When Se grain boundary diffusion along the Σ9 (221)[11̄0] symmetric tilt boundary in fcc Ag is calculated with PBEsol (remark: the same calculation in r2SCAN missed its lab check), the migration barrier of the Se_Ag–V_Ag complex in the [11̄0] direction is 0.25 eV, the migration barrier of the Se_Ag–V_Ag complex in the [114̄] direction is 0.65 eV, the migration energy of the Se interstitial or interstitialcy along [11̄0] is 0.51 eV and the migration energy of the Se interstitial or interstitialcy along [114̄] is 0.80 eV.